First-principles data

compound & symmetry & functional & result \\
\hline
tetragonal CoYLa₂Sr & P4/mmm & r2SCAN meta-GGA & density of states at the Fermi level 0.91 per eV per atom \\
orthorhombic Ca₃Sr₁₁ & Immm & r2SCAN meta-GGA & formation energy from the elements 0.06 eV atom⁻¹ \\
triclinic C₁₆H₁₂N₂S₃ & P1̄ & r2SCAN+rVV10 & cell volume per atom 10.8 Å³ per atom \\
rhombohedral AlCuPdBa & R3m & r2SCAN meta-GGA & single-crystal elastic constant C11 110 GPa; single-crystal elastic constant C12 47.6 GPa; single-crystal elastic constant C13 29.9 GPa; single-crystal elastic constant C33 85.4 GPa; single-crystal elastic constant C44 10.9 GPa; single-crystal elastic constant C14 -2.4 GPa \\
orthorhombic AgCuBa₂ & Amm2 & r2SCAN meta-GGA & avg. Bader charge (Ba) 1.05 e; avg. Bader charge (Cu) -0.98 e; avg. Bader charge (Ag) -1.13 e \\
orthorhombic AlRhLa₂ & Amm2 & r2SCAN meta-GGA & absorptive part of the interband relative permittivity at 0.5 eV 86; absorptive part of the interband relative permittivity at 0.75 eV 70; absorptive part of the interband relative permittivity at 1 eV 44; absorptive part of the interband relative permittivity at 1.25 eV 39; absorptive part of the interband relative permittivity at 1.5 eV 28; absorptive part of the interband relative permittivity at 2 eV 21 \\
tetragonal GaCu₄Ni₁₅ & P4/mmm & r2SCAN meta-GGA & mean Bader atomic volume of nickel 10.8 Å³; mean Bader atomic volume of copper 10.5 Å³; mean Bader atomic volume of gallium 10.8 Å³ \\
orthorhombic CoMoW & Fddd & r2SCAN meta-GGA & net magnetization 0.00 μ_B/atom \\